First-principles data

Q: What does r2SCAN+rVV10//rev-vdW-DF2 give for the dissociation of adsorbed N₂H₄ into 2 adsorbed NH₂ on Ir(111) with 2.9 preadsorbed PF₃ per nm² (lateral cell area: 1.03 nm²) (remark: not checked against measurements)?
A: The reaction energy (each species adsorbed separately) is -1.12 eV.